DFT results

According to r²SCAN, aluminum nitride (P6_3mc, hexagonal) (wurtzite, uniaxial tension along [10-11], all other stress components relaxed) (remark: on a k-mesh that may miss the band edges) has a theoretical band gap (at 21.9% tensile strain) of 2.66 eV.
According to HSE06, the Σ3 (22-1)/(001)[1-10] asymmetric tilt boundary in a diamond-cubic Ge bicrystal (remark: from thin grains and few k-points, so it can be tenths of an eV off; the two grains' band edges are offset, which narrows the gap) has a theoretical band gap of 0.17 eV, a highest occupied level relative to the bulk valence band maximum of 0.04 eV and a lowest empty level relative to the bulk conduction band minimum of -0.46 eV.
At the r²SCAN level, an ordered alloy with Al on 1 of 4 Ga sites in gallium arsenide (F-43m, cubic) (cell formula Ga3AlAs4, SG P-43m, charge 0, shear plane (111), shear direction [11-2], other σ_ij = 0) (remark: on a k-mesh that may miss the band edges) shows a theoretical band gap (from the highest filled to the lowest empty level, so zero if the guest adds carriers, at 38.5% shear strain) of 0.00 eV, a theoretical band gap (from the highest filled to the lowest empty level, so zero if the guest adds carriers, at 42% shear strain) of 0.00 eV, a theoretical band gap (from the highest filled to the lowest empty level, so zero if the guest adds carriers, at 45.5% shear strain) of 0.00 eV and a theoretical band gap (from the highest filled to the lowest empty level, so zero if the guest adds carriers, at 49% shear strain) of 0.00 eV.
According to r²SCAN, the Σ9 (221)[1-10] symmetric tilt grain boundary in diamond-cubic Si (remark: from thin grains and few k-points, so it can be tenths of an eV off) has a theoretical band gap of 0.94 eV.
According to HSE06, the (111) twinning boundary in the β polymorph of Ga2O3 (remark: from thin grains and few k-points, so it can be tenths of an eV off; the two grains' band edges are offset, which narrows the gap) has a theoretical band gap of 3.98 eV, a highest occupied level relative to the bulk valence band maximum of -0.02 eV and a lowest empty level relative to the bulk conduction band minimum of -0.16 eV.
At the HSE06 on r2SCAN geometries level, gallium nitride (P6_3mc, hexagonal) (wurtzite phase, tensile loading along [2-1-10] at a fixed pressure of −2 GPa, remaining stresses relaxed, stress and strain measured from the hydrostatically loaded crystal) (remark: on a coarse k-mesh that may miss the band edges) shows a band gap (at r2SCAN's highest stress) of 1.64 eV.
At the HSE06 level, the Σ3 (110)/(114)[1-10] asymmetric tilt boundary in a diamond-cubic C bicrystal (remark: from thin grains and few k-points, so it can be tenths of an eV off; the two grains' band edges are offset, which narrows the gap; may depend on the cell's size) shows a theoretical band gap of 2.60 eV, a highest occupied level relative to the bulk valence band maximum of 0.05 eV and a lowest empty level relative to the bulk conduction band minimum of -2.56 eV.